{"formula": "H-terminated Si(111) (one H per top-layer Si atom)", "case": "surface Si atom (bonded to H and 3 Si; 0.9 Å below the adsorbate-free surface's top heavy atom) beside intact adsorbed RuO4, coverage 0.87 per nm²", "xc": "r²SCAN+rVV10", "remark": "at best metastable, as a reacted form is lower; a bond of the surface opens", "bond length Si-H [Å]": 1.52, "shortest bond length Si-Si [Å]": 2.32, "longest bond length Si-Si [Å]": 2.33}
{"formula": "(111)-oriented CoSi2 with a bare surface ending in the atomic planes Si, Co, Si", "case": "Si atom (in C8H21N2Si; bonded to H and 2 N, and to Co of the surface) of reacted SiH2(NHtBu)2 (split into C8H21N2Si (on Co and Si) and H (on Co and Si)), coverage 0.91 per nm²", "xc": "r²SCAN+rVV10", "remark": "other products may be lower", "bond length Si-H [Å]": 1.48, "shortest bond length Si-N [Å]": 1.71, "longest bond length Si-N [Å]": 1.89, "bond length Si-Co (to the surface) [Å]": 2.28, "height above the adsorbate-free surface's top heavy atom [Å]": 1.8}
{"formula": "silanol-terminated SiO2 (α-cristobalite, (101) face) with 4.9 single ≡Si–OH sites per nm²", "case": "Si atom (in a molecule with no bond to the surface; bonded to 2 H and 2 N) of intact adsorbed SiH2(NEt2)2, coverage 0.61 per nm²", "xc": "r²SCAN+rVV10", "bond length Si-H [Å]": 1.48, "bond length Si-N [Å]": 1.74, "height above the adsorbate-free surface's top heavy atom [Å]": 1.3}